Calculated properties

HSE06 hybrid DFT gives ScAgCd$_{2}$ (space group Fm$\bar{3}$m) (lattice fixed to that of ScAgZn$_{2}$) (remark: without LO-TO splitting) a highest Γ-point phonon frequency of 275 cm⁻¹.
HSE06 hybrid DFT predicts that Zn2ZrO4 (space group Pbam) has a calculated band gap of 4.42 eV.
HISS gives Cu3Al5 (space group Fmm2) a calculated band gap of 0.00 eV.
r2SCAN+D3(BJ) gives gallium monosulfide (space group R$\bar{3}$m) (uniaxially strained by -0.5% along [0001]) a strain averaged over the two transverse directions of 0.044 %.
r2SCANh gives NdHI2 (space group P63/mmc) (+1.5% shear strain between [11-20] and [0001]) (remark: doubtful: the run may have ended in a false, metastable or unconverged electronic or spin state) a calculated band gap of 2.09 eV.
r2SCAN meta-GGA predicts that NaLa$_{2}$InTe$_{4}$ (space group P2/m) (remark: doubtful) has a CBM effective mass of 0.59 m_0.
vdW-DF-C09 gives RbY$_{2}$TlTe$_{4}$ (space group P$\bar{6}$m2) a CBM effective mass of 0.54 m_0.
r2SCAN meta-GGA predicts that CdHg$_{2}$SeTe$_{2}$ (space group I$\bar{4}$m2) has a mean atomic volume of 33.4 Å³/atom.
DFT (PBEsol) predicts that Ta3Cu2 (space group I4/mmm) has a mean atomic volume of 15.3 Å³/atom.
HISS predicts that Cd$_{2}$Ge (space group Fm$\bar{3}$m) has a bulk modulus of 57 GPa.
r2SCAN meta-GGA predicts that Ni$_{3}$S (space group Cmcm) (remark: without LO-TO splitting) has a highest Γ-point phonon frequency of 431 cm⁻¹.
SOGGA predicts that L12 TiCo3 (space group Pm-3m) (+0.75% biaxial strain in the (001) plane) has a min. optical phonon freq. at Γ (imag. as negative) of 191.6 cm⁻¹.